Calculated properties

r²SCAN ΔSCF on r²SCAN+rVV10 geometries predicts that a surface Ir atom (bonded to 9 Ir, and to N and Ti of the adsorbate; 0.2 Å above the adsorbate-free surface's top heavy atom; one of 2 alike) beside the adsorbed product of the step Ti(NMe2)4 → Ti(NMe2)3* + NMe2* on uncovered (111) face of iridium (surface concentration Γ = 0.98 nm⁻²) (remark: its lab check passed, but had no case like this; the product may have lower forms) has an Ir 4f7/2 binding energy (referenced to the Fermi level, calibrated to one measured line) of 60.72 eV, an EB(Ir 4f7/2) − EB(substrate Ir 4f7/2) of -0.09 eV, an initial-state contribution to the Ir 4f7/2 core-level shift relative to the substrate peak of -0.22 eV and a relaxation contribution to the Ir 4f7/2 chemical shift with respect to the substrate peak of 0.13 eV.